According to r2SCAN + spin-orbit coupling, the potassium magnesium zinc fluoride K3Mg2ZnF9 (space group P-3m1) has a valence spin splitting of 0.00 meV, a valence spin splitting coefficient α of 0.00 eV Å, a conduction spin splitting of 0.00 meV and a conduction spin splitting coefficient α of 0.00 eV Å. At the DFT-r2SCAN level, Ti3InN (space group Cmmm) shows a magnetic moment of 0.1 μB per atom.